Relaxed structures from a DFT study of CoCp2 adsorbed on bare Cu2O(111)

They can include metastable forms and reference structures, such as a clean host or a free molecule. Learned potentials proposed many of the starting structures, and made any amorphous part.

A slab (10 C, 1 Co, 64 Cu, 10 H and 32 O atoms, net moment 1 μB), relaxed in r2SCAN+rVV10 with the first 48 atoms held:
117
Lattice="11.9648 0 0 -5.9824 10.3618 0 0 0 30" pbc="T T F"
O 3.5 1.739 5
O 9.482 1.739 5
O 0.509 6.92 5
O 6.491 6.92 5
Cu -1.04 2.603 5.627
Cu 4.942 2.603 5.627
Cu -4.031 7.784 5.627
Cu 1.951 7.784 5.627
Cu 3.378 0.077 5.687
Cu 9.361 0.077 5.687
Cu 2.124 2.662 5.716
Cu 8.107 2.662 5.716
Cu 0.387 5.258 5.687
Cu 6.369 5.258 5.687
Cu -0.867 7.843 5.716
Cu 5.116 7.843 5.716
O 0.505 3.472 6.111
O 6.487 3.472 6.111
O -2.486 8.653 6.111
O 3.496 8.653 6.111
Cu -2.011 4.684 6.224
Cu 3.971 4.684 6.224
Cu -5.002 9.865 6.224
Cu 0.98 9.865 6.224
O -0.15 0.395 7.472
O 5.833 0.395 7.472
O -3.141 5.576 7.472
O 2.841 5.576 7.472
Cu 0.05 3.676 7.914
Cu 6.032 3.676 7.914
Cu -2.941 8.857 7.914
Cu 3.041 8.857 7.914
Cu 1.334 1.229 8.211
Cu 4.325 1.218 8.158
Cu 7.316 1.229 8.211
Cu 10.307 1.218 8.158
Cu -1.658 6.41 8.211
Cu 1.334 6.399 8.158
Cu 4.325 6.41 8.211
Cu 7.316 6.399 8.158
Cu 2.772 3.872 8.253
Cu 8.754 3.872 8.253
Cu -0.219 9.053 8.253
Cu 5.763 9.053 8.253
O 2.842 2.11 8.836
O 8.824 2.11 8.836
O -0.149 7.291 8.836
O 5.833 7.291 8.836
O -0.346 3.701 9.734
O 5.797 3.982 9.736
O -3.186 9.01 9.752
O 2.793 8.991 9.759
Cu 4.206 4.71 10.349
Cu 1.294 9.944 10.295
Cu 5.813 2.258 10.424
Cu 1.141 4.558 10.429
Cu 2.716 7.241 10.368
Cu -1.698 9.951 10.356
Cu -0.267 2.001 10.471
Cu -1.746 4.647 10.488
Cu 7.308 4.778 10.475
Cu -3.14 7.302 10.501
Cu 4.29 9.826 10.473
Cu -4.66 9.877 10.5
Cu 8.654 1.963 10.643
Cu 2.914 2.141 10.662
Cu -0.081 7.126 10.66
Cu 5.929 7.418 10.662
O 5.789 0.497 10.969
O 2.63 5.488 10.976
O 11.753 0.305 11.213
O -3.158 5.587 11.228
O 8.479 1.83 12.465
O 3.003 2.215 12.495
O 0.038 6.952 12.494
O 6.027 7.593 12.499
Cu 3.526 5.897 12.58
Cu 0.206 9.892 12.551
Cu 3.189 0.383 12.73
Cu 10.099 2.691 12.728
Cu 1.295 2.853 12.722
Cu 7.12 3.059 12.716
Cu -4.281 8.366 12.735
Cu 4.417 3.35 12.834
Cu -1.381 8.074 12.849
Cu -0.219 5.172 12.857
Cu 5.913 5.813 12.928
Cu 8.634 0.07 12.983
Cu -2.92 5.073 13.03
Cu 4.355 8.184 12.996
Cu 11.537 0.536 13.075
Cu 1.519 7.895 13.052
O -0.304 3.429 13.41
O -2.761 9.071 13.412
O 5.891 4.129 13.524
O 2.872 8.827 13.791
H 6.156 9.632 14.593
H -3.298 6.723 14.729
H 2.088 1.156 14.849
C -2.677 5.856 14.944
C 0.031 0.264 15.043
Co -0.673 2.36 14.969
H 7.81 4.205 14.997
C 8.85 4.514 15.026
C 1.144 1.134 15.379
C -1.372 5.941 15.546
H -0.772 6.84 15.601
C -2.09 3.753 15.751
H 9.994 0.072 16.041
C 10.953 0.567 15.995
C -1.071 4.723 16.105
C 0.809 1.909 16.49
H 9.477 3.045 16.469
H -0.186 4.517 16.69
C -0.525 1.566 16.87
H 1.437 2.652 16.956
H -1.067 2.001 17.697

A slab (10 C, 1 Co, 64 Cu, 10 H and 32 O atoms, net moment 1 μB), relaxed in r2SCAN+rVV10 with the first 48 atoms held:
117
Lattice="11.9648 0 0 -5.9824 10.3618 0 0 0 30" pbc="T T F"
O 3.5 1.739 5
O 9.482 1.739 5
O 0.509 6.92 5
O 6.491 6.92 5
Cu -1.04 2.603 5.627
Cu 4.942 2.603 5.627
Cu -4.031 7.784 5.627
Cu 1.951 7.784 5.627
Cu 3.378 0.077 5.687
Cu 9.361 0.077 5.687
Cu 2.124 2.662 5.716
Cu 8.107 2.662 5.716
Cu 0.387 5.258 5.687
Cu 6.369 5.258 5.687
Cu -0.867 7.843 5.716
Cu 5.116 7.843 5.716
O 0.505 3.472 6.111
O 6.487 3.472 6.111
O -2.486 8.653 6.111
O 3.496 8.653 6.111
Cu -2.011 4.684 6.224
Cu 3.971 4.684 6.224
Cu -5.002 9.865 6.224
Cu 0.98 9.865 6.224
O -0.15 0.395 7.472
O 5.833 0.395 7.472
O -3.141 5.576 7.472
O 2.841 5.576 7.472
Cu 0.05 3.676 7.914
Cu 6.032 3.676 7.914
Cu -2.941 8.857 7.914
Cu 3.041 8.857 7.914
Cu 1.334 1.229 8.211
Cu 4.325 1.218 8.158
Cu 7.316 1.229 8.211
Cu 10.307 1.218 8.158
Cu -1.658 6.41 8.211
Cu 1.334 6.399 8.158
Cu 4.325 6.41 8.211
Cu 7.316 6.399 8.158
Cu 2.772 3.872 8.253
Cu 8.754 3.872 8.253
Cu -0.219 9.053 8.253
Cu 5.763 9.053 8.253
O 2.842 2.11 8.836
O 8.824 2.11 8.836
O -0.149 7.291 8.836
O 5.833 7.291 8.836
O 5.661 3.65 9.735
O -0.212 3.919 9.742
O 2.791 9.115 9.736
O -3.2 8.924 9.753
Cu -1.805 4.677 10.318
Cu 4.251 4.711 10.304
Cu -4.672 9.924 10.281
Cu -0.164 2.206 10.443
Cu 7.151 4.498 10.435
Cu 1.294 4.8 10.371
Cu -3.278 7.182 10.389
Cu 2.822 7.396 10.429
Cu 4.293 10.003 10.367
Cu 5.709 1.947 10.483
Cu -1.708 9.735 10.51
Cu 1.274 9.88 10.487
Cu 2.76 1.849 10.66
Cu 8.882 2.156 10.667
Cu 5.78 7.002 10.656
Cu -0.034 7.307 10.669
O -0.161 0.463 11.023
O 8.607 5.448 11.039
O 2.804 5.655 11.025
O 5.728 0.253 11.245
Cu 6.087 9.576 12.419
O 2.618 1.5 12.484
O 8.967 2.233 12.507
Cu 3.014 4.47 12.48
O 5.719 6.645 12.482
O 0.103 7.322 12.514
Cu -2.301 5.517 12.607
Cu 9.011 0.396 12.763
Cu 7.216 2.746 12.797
Cu 4.42 7.899 12.834
Cu 1.655 8.287 12.784
Cu -3.413 10.042 12.82
Cu 1.325 2.755 12.881
Cu -1.451 3.17 12.881
Cu 5.529 4.863 12.902
Cu 7.265 7.545 12.941
Cu -1.63 7.861 12.862
Cu 4.15 2.411 12.958
Cu 0.088 5.53 12.956
Cu 6.289 0.233 13.062
O 3.18 9.064 13.389
O -3.226 8.385 13.536
O 5.638 3.197 13.585
O 0.075 3.844 13.586
H 4.114 0.228 15.042
C 6.377 0.321 15.075
H 6.537 1.391 15.176
C -0.927 10.088 15.219
C -0.787 8.714 15.59
C 1.297 9.689 15.646
H -1.598 8.008 15.675
C 0.594 8.467 15.827
H 2.362 9.816 15.761
H 1.028 7.526 16.128
Co -0.113 9.91 17.102
H 3.564 0.759 18.131
H 5.834 2.206 18.067
C 4.547 0.409 18.408
C 5.742 1.18 18.388
C 6.805 0.313 18.755
H 7.851 0.574 18.793
C -1.121 9.455 18.893
H -1.823 8.645 19.014
C 0.267 9.395 19.106
H 0.83 8.531 19.422

A slab (10 C, 1 Co, 64 Cu, 10 H and 32 O atoms, net moment 1 μB), relaxed in r2SCAN+rVV10 with the first 48 atoms held:
117
Lattice="11.9648 0 0 -5.9824 10.3618 0 0 0 30" pbc="T T F"
O 3.5 1.739 5
O 9.482 1.739 5
O 0.509 6.92 5
O 6.491 6.92 5
Cu -1.04 2.603 5.627
Cu 4.942 2.603 5.627
Cu -4.031 7.784 5.627
Cu 1.951 7.784 5.627
Cu 3.378 0.077 5.687
Cu 9.361 0.077 5.687
Cu 2.124 2.662 5.716
Cu 8.107 2.662 5.716
Cu 0.387 5.258 5.687
Cu 6.369 5.258 5.687
Cu -0.867 7.843 5.716
Cu 5.116 7.843 5.716
O 0.505 3.472 6.111
O 6.487 3.472 6.111
O -2.486 8.653 6.111
O 3.496 8.653 6.111
Cu -2.011 4.684 6.224
Cu 3.971 4.684 6.224
Cu -5.002 9.865 6.224
Cu 0.98 9.865 6.224
O -0.15 0.395 7.472
O 5.833 0.395 7.472
O -3.141 5.576 7.472
O 2.841 5.576 7.472
Cu 0.05 3.676 7.914
Cu 6.032 3.676 7.914
Cu -2.941 8.857 7.914
Cu 3.041 8.857 7.914
Cu 1.334 1.229 8.211
Cu 4.325 1.218 8.158
Cu 7.316 1.229 8.211
Cu 10.307 1.218 8.158
Cu -1.658 6.41 8.211
Cu 1.334 6.399 8.158
Cu 4.325 6.41 8.211
Cu 7.316 6.399 8.158
Cu 2.772 3.872 8.253
Cu 8.754 3.872 8.253
Cu -0.219 9.053 8.253
Cu 5.763 9.053 8.253
O 2.842 2.11 8.836
O 8.824 2.11 8.836
O -0.149 7.291 8.836
O 5.833 7.291 8.836
O 5.781 3.933 9.736
O 2.671 8.828 9.735
O -3.202 9.098 9.742
O -0.205 3.743 9.753
Cu -1.679 4.742 10.28
Cu -4.795 9.857 10.317
Cu 1.262 9.89 10.303
Cu -0.285 2.001 10.388
Cu 5.814 2.214 10.428
Cu 7.284 4.821 10.366
Cu -3.154 7.385 10.442
Cu 4.161 9.677 10.434
Cu -1.696 9.979 10.371
Cu 1.285 4.553 10.513
Cu 4.265 4.698 10.489
Cu 2.719 7.126 10.485
Cu 8.773 1.818 10.655
Cu 2.958 2.125 10.669
Cu -0.231 7.029 10.66
Cu 5.891 7.335 10.667
O 11.599 0.266 11.038
O 5.797 0.472 11.024
O -3.151 5.641 11.021
O 2.739 5.433 11.252
Cu 9.08 4.39 12.416
O 8.714 1.457 12.481
O 3.097 2.138 12.514
O -0.373 6.678 12.484
O 5.977 7.41 12.507
Cu 0.025 9.647 12.479
Cu 0.691 0.333 12.607
Cu 7.415 2.711 12.832
Cu 4.651 3.101 12.782
Cu -0.421 4.859 12.82
Cu 6.023 5.573 12.763
Cu 4.226 7.921 12.801
Cu 10.258 2.36 12.939
Cu 1.362 2.677 12.858
Cu -1.666 7.934 12.881
Cu -4.442 8.348 12.882
Cu 2.54 10.037 12.904
Cu 3.08 0.347 12.955
Cu 1.159 7.588 12.96
Cu 3.306 5.407 13.067
O 6.177 3.878 13.386
O -0.233 3.202 13.534
O 2.648 8.371 13.588
O -2.916 9.023 13.586
H 1.143 5.401 15.04
C 3.406 5.486 15.081
C 2.082 4.894 15.215
H 3.569 6.554 15.19
C 2.217 3.517 15.577
C 4.304 4.485 15.649
H 1.404 2.812 15.654
C 3.597 3.264 15.816
H 5.369 4.608 15.769
H 4.029 2.32 16.111
Co 2.888 4.696 17.101
H 0.591 5.924 18.129
H 2.881 7.34 18.104
C 1.568 5.558 18.409
C 2.772 6.311 18.408
C 3.82 5.423 18.772
H 4.87 5.67 18.823
C 1.859 4.23 18.877
H 1.145 3.428 18.98
C 3.245 4.148 19.103
H 3.792 3.271 19.412

A slab (10 C, 1 Co, 64 Cu, 10 H and 32 O atoms, net moment 1 μB), relaxed in r2SCAN+rVV10 with the first 48 atoms held:
117
Lattice="11.9648 0 0 -5.9824 10.3618 0 0 0 30" pbc="T T F"
O 3.5 1.739 5
O 9.482 1.739 5
O 0.509 6.92 5
O 6.491 6.92 5
Cu -1.04 2.603 5.627
Cu 4.942 2.603 5.627
Cu -4.031 7.784 5.627
Cu 1.951 7.784 5.627
Cu 3.378 0.077 5.687
Cu 9.361 0.077 5.687
Cu 2.124 2.662 5.716
Cu 8.107 2.662 5.716
Cu 0.387 5.258 5.687
Cu 6.369 5.258 5.687
Cu -0.867 7.843 5.716
Cu 5.116 7.843 5.716
O 0.505 3.472 6.111
O 6.487 3.472 6.111
O -2.486 8.653 6.111
O 3.496 8.653 6.111
Cu -2.011 4.684 6.224
Cu 3.971 4.684 6.224
Cu -5.002 9.865 6.224
Cu 0.98 9.865 6.224
O -0.15 0.395 7.472
O 5.833 0.395 7.472
O -3.141 5.576 7.472
O 2.841 5.576 7.472
Cu 0.05 3.676 7.914
Cu 6.032 3.676 7.914
Cu -2.941 8.857 7.914
Cu 3.041 8.857 7.914
Cu 1.334 1.229 8.211
Cu 4.325 1.218 8.158
Cu 7.316 1.229 8.211
Cu 10.307 1.218 8.158
Cu -1.658 6.41 8.211
Cu 1.334 6.399 8.158
Cu 4.325 6.41 8.211
Cu 7.316 6.399 8.158
Cu 2.772 3.872 8.253
Cu 8.754 3.872 8.253
Cu -0.219 9.053 8.253
Cu 5.763 9.053 8.253
O 2.842 2.11 8.836
O 8.824 2.11 8.836
O -0.149 7.291 8.836
O 5.833 7.291 8.836
O -0.199 3.934 9.736
O -3.313 8.832 9.735
O 2.779 9.101 9.742
O 5.773 3.744 9.753
Cu 4.301 4.743 10.282
Cu -4.722 9.893 10.305
Cu 1.186 9.859 10.318
Cu 5.695 2.002 10.389
Cu -0.168 2.216 10.43
Cu 1.303 4.822 10.368
Cu 2.827 7.388 10.443
Cu -1.824 9.68 10.435
Cu 4.285 9.981 10.371
Cu 7.264 4.554 10.509
Cu -1.716 4.699 10.486
Cu -3.265 7.129 10.481
Cu 2.789 1.825 10.656
Cu 8.94 2.126 10.669
Cu 5.751 7.031 10.66
Cu -0.093 7.338 10.667
O 5.615 0.268 11.04
O -0.187 0.475 11.025
O 2.831 5.646 11.023
O 8.72 5.434 11.242
Cu 3.098 4.401 12.423
O 2.728 1.473 12.483
O 9.078 2.14 12.514
O 5.61 6.682 12.484
O -0.009 7.418 12.506
Cu 6.003 9.653 12.481
Cu 6.673 0.338 12.607
Cu 1.427 2.725 12.836
Cu -1.336 3.108 12.786
Cu 5.562 4.863 12.82
Cu 0.033 5.581 12.765
Cu -1.761 7.931 12.798
Cu 4.276 2.37 12.943
Cu 7.345 2.681 12.861
Cu 4.316 7.937 12.881
Cu 1.538 8.352 12.881
Cu -3.446 10.053 12.902
Cu 9.063 0.349 12.956
Cu 7.141 7.595 12.959
Cu -2.693 5.423 13.061
O 0.186 3.888 13.392
O 5.752 3.207 13.539
O -3.338 8.386 13.585
O 3.065 9.025 13.586
H 7.082 5.284 15.034
C -2.63 5.522 15.075
C 8.053 4.845 15.218
H -2.539 6.601 15.169
C 8.28 3.485 15.595
H 7.516 2.727 15.682
C -1.668 4.592 15.654
C 9.673 3.328 15.837
H -0.614 4.786 15.774
H 10.167 2.419 16.144
Co 8.869 4.728 17.104
H -3.382 7.38 18.044
H 6.462 5.722 18.131
C 7.475 5.471 18.408
C -3.374 6.353 18.375
C -2.232 5.596 18.745
H -1.215 5.956 18.777
C 7.914 4.197 18.905
H 7.292 3.326 19.036
C 9.303 4.271 19.108
H 9.947 3.467 19.429

A slab (10 C, 1 Co, 64 Cu, 10 H and 32 O atoms, net moment 1 μB), relaxed in r2SCAN+rVV10 with the first 48 atoms held:
117
Lattice="11.9648 0 0 -5.9824 10.3618 0 0 0 30" pbc="T T F"
O 3.5 1.739 5
O 9.482 1.739 5
O 0.509 6.92 5
O 6.491 6.92 5
Cu -1.04 2.603 5.627
Cu 4.942 2.603 5.627
Cu -4.031 7.784 5.627
Cu 1.951 7.784 5.627
Cu 3.378 0.077 5.687
Cu 9.361 0.077 5.687
Cu 2.124 2.662 5.716
Cu 8.107 2.662 5.716
Cu 0.387 5.258 5.687
Cu 6.369 5.258 5.687
Cu -0.867 7.843 5.716
Cu 5.116 7.843 5.716
O 0.505 3.472 6.111
O 6.487 3.472 6.111
O -2.486 8.653 6.111
O 3.496 8.653 6.111
Cu -2.011 4.684 6.224
Cu 3.971 4.684 6.224
Cu -5.002 9.865 6.224
Cu 0.98 9.865 6.224
O -0.15 0.395 7.472
O 5.833 0.395 7.472
O -3.141 5.576 7.472
O 2.841 5.576 7.472
Cu 0.05 3.676 7.914
Cu 6.032 3.676 7.914
Cu -2.941 8.857 7.914
Cu 3.041 8.857 7.914
Cu 1.334 1.229 8.211
Cu 4.325 1.218 8.158
Cu 7.316 1.229 8.211
Cu 10.307 1.218 8.158
Cu -1.658 6.41 8.211
Cu 1.334 6.399 8.158
Cu 4.325 6.41 8.211
Cu 7.316 6.399 8.158
Cu 2.772 3.872 8.253
Cu 8.754 3.872 8.253
Cu -0.219 9.053 8.253
Cu 5.763 9.053 8.253
O 2.842 2.11 8.836
O 8.824 2.11 8.836
O -0.149 7.291 8.836
O 5.833 7.291 8.836
O -0.246 3.801 9.731
O 5.712 3.764 9.742
O -3.265 8.912 9.742
O 2.76 8.982 9.738
Cu 1.282 4.717 10.274
Cu -1.745 4.752 10.272
Cu 1.246 9.897 10.287
Cu 4.295 9.9 10.263
Cu 5.742 2.033 10.429
Cu -0.24 2.074 10.416
Cu 4.242 4.665 10.44
Cu 7.197 4.662 10.405
Cu -3.235 7.187 10.447
Cu 2.747 7.261 10.431
Cu -1.774 9.829 10.364
Cu -4.731 9.802 10.458
Cu 8.701 1.771 10.665
Cu 2.796 1.898 10.663
Cu -0.248 6.96 10.671
Cu 5.733 7.1 10.661
O 5.714 0.299 11.076
O 11.743 0.361 11.116
O 2.746 5.544 11.114
O 8.707 5.467 11.136
Cu 9.024 3.915 12.202
Cu -0.048 9.191 12.268
O -0.365 6.3 12.445
O 8.558 1.157 12.452
O 2.789 1.612 12.498
Cu 2.306 4.3 12.488
O 5.673 6.897 12.501
Cu 5.147 9.642 12.566
Cu 7.209 7.904 12.743
Cu 7.187 2.361 12.782
Cu 4.284 2.639 12.82
Cu 5.718 5.075 12.781
Cu -1.742 7.501 12.796
Cu -3.125 10.162 12.796
Cu -0.363 4.481 12.863
Cu 10.117 1.977 13.002
Cu 1.165 2.273 13.02
Cu 1.118 7.245 13.008
Cu 2.559 9.744 12.969
Cu 4.073 7.567 13.062
O 5.827 3.381 13.387
O -3.149 8.466 13.389
O -0.413 2.839 13.674
O 2.506 8.109 13.759
H 8.442 5.647 13.973
C 8.066 5.607 14.988
H -0.417 6.2 15.099
H 7.92 3.414 15.378
H -3.922 7.75 15.568
C 7.817 4.425 15.744
H -0.768 3.638 15.797
C 7.863 6.721 15.842
C -0.709 5.845 16.078
C -0.907 4.489 16.452
Co -2.677 5.501 16.664
C 7.373 4.81 17.045
C 7.423 6.225 17.114
C -1.08 6.659 17.183
H -1.093 7.738 17.193
H 7.108 4.139 17.847
C -1.327 4.463 17.822
H 7.193 6.828 17.98
C -1.429 5.801 18.276
H -1.568 3.578 18.39
H -1.763 6.121 19.25

A slab (10 C, 1 Co, 64 Cu, 10 H and 32 O atoms, net moment 1 μB), relaxed in r2SCAN+rVV10 with the first 48 atoms held:
117
Lattice="11.9648 0 0 -5.9824 10.3618 0 0 0 30" pbc="T T F"
O 3.5 1.739 5
O 9.482 1.739 5
O 0.509 6.92 5
O 6.491 6.92 5
Cu -1.04 2.603 5.627
Cu 4.942 2.603 5.627
Cu -4.031 7.784 5.627
Cu 1.951 7.784 5.627
Cu 3.378 0.077 5.687
Cu 9.361 0.077 5.687
Cu 2.124 2.662 5.716
Cu 8.107 2.662 5.716
Cu 0.387 5.258 5.687
Cu 6.369 5.258 5.687
Cu -0.867 7.843 5.716
Cu 5.116 7.843 5.716
O 0.505 3.472 6.111
O 6.487 3.472 6.111
O -2.486 8.653 6.111
O 3.496 8.653 6.111
Cu -2.011 4.684 6.224
Cu 3.971 4.684 6.224
Cu -5.002 9.865 6.224
Cu 0.98 9.865 6.224
O -0.15 0.395 7.472
O 5.833 0.395 7.472
O -3.141 5.576 7.472
O 2.841 5.576 7.472
Cu 0.05 3.676 7.914
Cu 6.032 3.676 7.914
Cu -2.941 8.857 7.914
Cu 3.041 8.857 7.914
Cu 1.334 1.229 8.211
Cu 4.325 1.218 8.158
Cu 7.316 1.229 8.211
Cu 10.307 1.218 8.158
Cu -1.658 6.41 8.211
Cu 1.334 6.399 8.158
Cu 4.325 6.41 8.211
Cu 7.316 6.399 8.158
Cu 2.772 3.872 8.253
Cu 8.754 3.872 8.253
Cu -0.219 9.053 8.253
Cu 5.763 9.053 8.253
O 2.842 2.11 8.836
O 8.824 2.11 8.836
O -0.149 7.291 8.836
O 5.833 7.291 8.836
O -0.284 3.964 9.728
O -3.278 8.984 9.742
O 2.705 9.01 9.746
O 5.826 3.714 9.762
Cu 1.312 4.712 10.316
Cu 4.228 9.944 10.282
Cu -0.274 2.249 10.419
Cu 4.352 4.595 10.441
Cu 2.796 7.269 10.372
Cu -4.733 9.95 10.378
Cu 5.785 2.009 10.484
Cu 7.267 4.636 10.485
Cu -1.782 4.761 10.475
Cu -3.294 7.279 10.509
Cu -1.792 9.849 10.466
Cu 1.212 9.828 10.486
Cu 8.848 1.957 10.65
Cu 2.68 2.193 10.661
Cu 5.7 7.157 10.651
Cu -0.353 7.337 10.657
O -0.259 0.495 10.965
O 2.864 5.523 10.985
O 5.698 0.305 11.203
O 8.691 5.559 11.232
O 8.905 1.774 12.471
O 2.513 2.308 12.491
O 5.574 7.03 12.482
O -0.558 7.425 12.489
Cu 1.9 5.715 12.593
Cu 5.304 9.93 12.559
Cu 7.303 2.672 12.722
Cu 5.712 5.22 12.739
Cu -2.143 8.329 12.723
Cu 2.419 0.482 12.77
Cu 6.992 8.173 12.797
Cu 4.21 2.892 12.887
Cu 10.233 2.987 12.872
Cu 1.028 3.31 12.927
Cu 1.117 8.045 12.924
Cu 2.861 10.343 12.882
Cu 8.392 4.996 13.031
Cu -0.47 5.661 12.99
Cu 4.038 7.897 12.989
Cu 5.607 0.596 13.054
O -3.601 9.153 13.402
O 5.828 3.539 13.452
O -0.469 4.004 13.672
O 2.602 8.732 13.672
H -2.861 6.211 14.517
H -1.474 9.759 14.784
H 6.498 6.791 14.947
H 1.152 10.265 14.933
C 4.963 0.364 14.988
C 6.346 0.642 15.03
Co 6.985 3.823 14.977
C 8.375 5.549 15.01
C 7.061 6.003 15.428
C 4.266 1.441 15.647
H 3.192 1.517 15.739
C 6.53 1.892 15.771
H -2.284 3.959 15.901
C 8.742 4.493 15.921
C 5.198 2.291 16.188
H 7.379 1.892 16.446
C 6.659 5.283 16.553
H 4.965 3.148 16.803
C 7.689 4.339 16.853
H 5.725 5.401 17.079
H 7.667 3.632 17.668

A slab (10 C, 1 Co, 64 Cu, 10 H and 32 O atoms, net moment 1 μB), relaxed in r2SCAN+rVV10 with the first 48 atoms held:
117
Lattice="11.9648 0 0 -5.9824 10.3618 0 0 0 30" pbc="T T F"
O 3.5 1.739 5
O 9.482 1.739 5
O 0.509 6.92 5
O 6.491 6.92 5
Cu -1.04 2.603 5.627
Cu 4.942 2.603 5.627
Cu -4.031 7.784 5.627
Cu 1.951 7.784 5.627
Cu 3.378 0.077 5.687
Cu 9.361 0.077 5.687
Cu 2.124 2.662 5.716
Cu 8.107 2.662 5.716
Cu 0.387 5.258 5.687
Cu 6.369 5.258 5.687
Cu -0.867 7.843 5.716
Cu 5.116 7.843 5.716
O 0.505 3.472 6.111
O 6.487 3.472 6.111
O -2.486 8.653 6.111
O 3.496 8.653 6.111
Cu -2.011 4.684 6.224
Cu 3.971 4.684 6.224
Cu -5.002 9.865 6.224
Cu 0.98 9.865 6.224
O -0.15 0.395 7.472
O 5.833 0.395 7.472
O -3.141 5.576 7.472
O 2.841 5.576 7.472
Cu 0.05 3.676 7.914
Cu 6.032 3.676 7.914
Cu -2.941 8.857 7.914
Cu 3.041 8.857 7.914
Cu 1.334 1.229 8.211
Cu 4.325 1.218 8.158
Cu 7.316 1.229 8.211
Cu 10.307 1.218 8.158
Cu -1.658 6.41 8.211
Cu 1.334 6.399 8.158
Cu 4.325 6.41 8.211
Cu 7.316 6.399 8.158
Cu 2.772 3.872 8.253
Cu 8.754 3.872 8.253
Cu -0.219 9.053 8.253
Cu 5.763 9.053 8.253
O 2.842 2.11 8.836
O 8.824 2.11 8.836
O -0.149 7.291 8.836
O 5.833 7.291 8.836
O 5.769 3.934 9.739
O 2.759 9.096 9.739
O -0.256 3.704 9.754
O -3.244 8.827 9.754
Cu 1.233 4.668 10.314
Cu -1.78 9.828 10.314
Cu 1.242 9.98 10.343
Cu 5.734 2.207 10.4
Cu 4.258 4.8 10.367
Cu 2.756 7.373 10.418
Cu -0.215 1.99 10.462
Cu -1.724 4.543 10.515
Cu 7.283 4.664 10.542
Cu -3.187 7.115 10.517
Cu -4.692 9.723 10.505
Cu 4.289 9.849 10.483
Cu 8.635 2.041 10.646
Cu -0.121 7.056 10.643
Cu 2.842 1.882 10.665
Cu 5.745 7.241 10.662
O 5.663 0.448 10.93
O 2.701 5.616 10.964
O 11.795 0.289 11.197
O 8.808 5.412 11.3
O 2.912 1.582 12.495
O 8.489 1.976 12.469
Cu 2.651 4.493 12.477
O -0.037 6.745 12.454
O 5.643 7.22 12.495
Cu -0.233 9.739 12.488
Cu 10.202 2.659 12.707
Cu 7.35 7.897 12.703
Cu 8.425 0.163 12.802
Cu 6.994 2.974 12.843
Cu 0.042 4.935 12.796
Cu -1.568 7.711 12.829
Cu 4.076 8.142 12.779
Cu -2.898 10.138 12.837
Cu 5.514 5.416 12.851
Cu 1.298 7.902 12.924
Cu 11.474 0.377 13.039
Cu 4.242 2.751 12.966
Cu 1.394 2.469 13.05
Cu -2.732 4.995 13.105
O -0.187 3.268 13.523
O -3.071 8.456 13.47
O 5.564 3.778 13.6
O 2.631 8.899 13.564
H -3.37 6.131 14.658
H -5.369 9.341 14.662
C -5.704 10.342 14.922
C 10.901 0.41 15.024
Co -1.348 3.62 15.035
H -0.72 6.57 15.001
H 4.052 10.123 14.963
C -2.654 5.418 15.099
C -1.31 5.807 15.491
H 2.197 0.906 15.622
C 1.119 0.959 15.565
C 10.893 1.658 15.799
H 7.963 3.874 16.018
C 8.923 4.369 16.012
C 0.311 1.896 16.165
H 10.087 1.726 16.521
C -0.912 5.062 16.601
H 0.664 2.709 16.783
C -1.978 4.167 16.923
H 0.04 5.131 17.104
H -1.97 3.459 17.738

A slab (64 Cu and 32 O atoms), relaxed in r2SCAN+rVV10 with the first 48 atoms held:
96
Lattice="11.9648 0 0 -5.9824 10.3618 0 0 0 26" pbc="T T F"
O 3.5 1.739 5
O 9.482 1.739 5
O 0.509 6.92 5
O 6.491 6.92 5
Cu -1.04 2.603 5.627
Cu 4.942 2.603 5.627
Cu -4.031 7.784 5.627
Cu 1.951 7.784 5.627
Cu 3.378 0.077 5.687
Cu 9.361 0.077 5.687
Cu 2.124 2.662 5.716
Cu 8.107 2.662 5.716
Cu 0.387 5.258 5.687
Cu 6.369 5.258 5.687
Cu -0.867 7.843 5.716
Cu 5.116 7.843 5.716
O 0.505 3.472 6.111
O 6.487 3.472 6.111
O -2.486 8.653 6.111
O 3.496 8.653 6.111
Cu -2.011 4.684 6.224
Cu 3.971 4.684 6.224
Cu -5.002 9.865 6.224
Cu 0.98 9.865 6.224
O -0.15 0.395 7.472
O 5.833 0.395 7.472
O -3.141 5.576 7.472
O 2.841 5.576 7.472
Cu 0.05 3.676 7.914
Cu 6.032 3.676 7.914
Cu -2.941 8.857 7.914
Cu 3.041 8.857 7.914
Cu 1.334 1.229 8.211
Cu 4.325 1.218 8.158
Cu 7.316 1.229 8.211
Cu 10.307 1.218 8.158
Cu -1.658 6.41 8.211
Cu 1.334 6.399 8.158
Cu 4.325 6.41 8.211
Cu 7.316 6.399 8.158
Cu 2.772 3.872 8.253
Cu 8.754 3.872 8.253
Cu -0.219 9.053 8.253
Cu 5.763 9.053 8.253
O 2.842 2.11 8.836
O 8.824 2.11 8.836
O -0.149 7.291 8.836
O 5.833 7.291 8.836
O -0.239 3.732 9.74
O 5.717 3.788 9.738
O -3.215 8.957 9.746
O 2.727 8.962 9.727
Cu 4.26 9.883 10.248
Cu -1.713 4.702 10.311
Cu 4.203 4.714 10.289
Cu 7.235 4.667 10.337
Cu 1.238 9.917 10.28
Cu -0.225 2.01 10.447
Cu 5.771 2.07 10.442
Cu 1.254 4.588 10.432
Cu -3.215 7.225 10.431
Cu 2.74 7.235 10.406
Cu -4.693 9.843 10.43
Cu -1.73 9.858 10.417
Cu 8.786 1.753 10.667
Cu 2.844 1.96 10.667
Cu -0.26 7.027 10.665
Cu 5.829 7.011 10.671
O 11.73 0.283 11.111
O 5.751 0.353 11.123
O 2.708 5.519 11.101
O 8.731 5.487 11.065
Cu 8.847 4.009 12.261
Cu 5.373 9.22 12.314
O 8.796 1.067 12.432
Cu 0.115 9.322 12.375
O 2.888 1.812 12.511
O 5.898 6.532 12.487
O -0.38 6.603 12.481
Cu 3.404 4.61 12.625
Cu 1.265 2.63 12.81
Cu -0.483 4.792 12.827
Cu -1.795 7.737 12.8
Cu 7.297 7.697 12.803
Cu -3.156 10.349 12.766
Cu 10.229 2.149 12.879
Cu 7.408 2.165 12.947
Cu 2.792 9.627 12.89
Cu 4.494 2.518 13.019
Cu 5.923 4.752 12.972
Cu 4.278 7.231 13.003
Cu 1.23 7.322 12.987
O -3.244 8.653 13.351
O -0.346 3.118 13.466
O 2.77 7.973 13.641
O 6.06 3.098 13.682
